Crystal	Case	Theory	Remark	Quadrupolar coupling C_Q(²H) [MHz]	η (EFG)
am-InGaZnO4	H atom (neighbours Zn at 1.72 Å (which has 4 O), Ga at 1.77 Å (4 O); nearest O at 2.58 and 2.64 Å) at an O vacancy holding two H (charge +2; as one H on metal and a hydroxyl; the missing O was bonded to 2 Ga and 1 Zn; nearest metals Ga at 2.0 Å, Zn at 2.1 Å, Ga at 2.5 Å, Ga at 3.1 Å and In at 3.4 Å)	HSE06 on r2SCAN geometries	such values missed their lab check, which had only other elements; a learned potential made the glass	0.077	0.02